| Formula | System | Functional | Remark | Result |
|---|---|---|---|---|
| amorphous In-Ga-Zn oxide (In:Ga:Zn = 4:2:3) | In atom (bonded to 6 O; 3.50 Å from the defect) at an O vacancy (charge 0; the missing O was bonded to 2 In and 1 Ga; nearest metals Ga at 1.6 Å, In at 1.8 Å, In at 1.9 Å, In at 3.1 Å and Ga at 3.3 Å) | r2SCAN | not checked against measurements; a learned potential made the glass; with the core hole its sign may differ | initial-state In 1s binding-energy shift (relative to its element's mean in the defect-free film) -0.01 eV; initial-state In 1s binding-energy shift (relative to the same atom without the defect) 0.02 eV |
| bare W(110) surface | reaction AlCl3 → AlCl2* + Cl* at a full inhibitor layer of butanethiol (bound by BuSH → C4H9* + S* + ½ H2; 2.7 per nm²), less one molecule per cell,, 1.48 nm² supercell, gas pressure 10 Pa | transition-state theory on optB88-vdW//r2SCAN+rVV10 | not checked against measurements; an upper limit; with estimated vibrations | log10 of the reaction probability per collision (250 °C) 0.0 |